Simulation summary

[HSE12s] monoclinic Sr2InBiO2Te3 (space group Cm): theoretical minimum vertical band gap = 1.128 eV
[PET-OMat-S (machine-learned potential)] orthorhombic SrCaPb2Te4 (space group Imma), ordered, space group Imma, 62% unlike pairs: transverse acoustic velocity vT in polycrystalline form = 1.821 km s⁻¹, Debye temperature derived from elastic moduli = 183.3 K
[DFT-PBEsol] tetragonal SrCaCo4C4 (space group I422): cell volume per atom = 14.8 Å^3/atom
[DFT (r2SCAN)] monoclinic Ge3Si3C2 (space group Pm), (001) plane strained biaxially by +1.5%: cell volume per atom = 16.5 Å^3/atom
[DFT-PBEsol] trigonal Ca2TeF2 (space group P-3m1), (11-20) plane strained biaxially by -1%: strain energy Es = 1.319 meV per atom, ⟨σ∥⟩ (tension positive) = -1.051 GPa
[DFT (LDA)] monoclinic C10H24P2O4 (space group C2/m) (remark: doubtful): conduction-band effective mass = 2.28 m0
[DFT-PBEsol] TiNi5 (space group Cmmm), +0.75% biaxial strain in the (001) plane: density of states within about 0.2 eV of the Fermi energy = 1.066 states/eV per atom, strain energy Es = 0.981 meV per atom, ⟨σ∥⟩ (tension positive) = 1.880 GPa
[EV93] W3SSe5 (space group Cm): direction-averaged hole mass mh (harmonic mean) = 0.842 m0
[TPSS] orthorhombic WAs (space group Pnma): cell volume per atom = 16.2 Å^3/atom
[DFT-PBEsol] Co2Ru2Ni3 (space group R3m) (remark: doubtful): net magnetic moment μ = 0.62 μ_B/atom
[DFT (r2SCAN)] monoclinic Y2ZnSnO6 (space group C2/m), pressurized to 2.5 GPa: cell length a = 9.747 Å, length of lattice vector b = 5.495 Å, c = 5.448 Å, volumetric mass density = 6.223 g/cm3, mean NN distance = 2.066 Å, smallest first-neighbour distance of yttrium = 2.185 Å
[hybrid DFT (HSE06)] tetragonal ScRhGeAl4 (space group P4/mmm): elastic modulus C33 = 202.7 GPa, elastic modulus C44 = 44.61 GPa, VRH Poisson's ratio = 0.289, longitudinal wave velocity of the polycrystalline aggregate = 6.179 km s⁻¹, transverse acoustic velocity vT in polycrystalline form = 3.364 km s⁻¹, Debye temperature derived from elastic moduli = 436.4 K
[DFT (r2SCAN)] cubic NaPbTiBiO6 (space group F-43m): cell volume per atom = 13.0 Å^3/atom
[r2SCAN+rVV10] VScO3 (space group P63/mmc) (remark: doubtful: it includes the strain energy of another functional's geometry): formation enthalpy = -3.07 eV/atom
[r2SCAN+D3(BJ)] monoclinic SnV2S2Se4 (space group C2/m): ⟨dNN⟩ (Sn site, 4-fold coordination) = 2.761 Å
[DFT-PBEsol] cubic Cs2NaZnF6 (space group Fm-3m), (111) plane strained biaxially by -0.5% (remark: doubtful: the average over energy may be far from the value at the Fermi level itself, and can even change the other way): density of states within about 0.2 eV of the Fermi energy = 0.951 states/eV per atom